{"compound": "Hf6AlSn", "space_group": "Pm-3", "method": "PBEsol", "density of states within about 0.4 eV of the Fermi energy [states/eV per atom]": 1.080}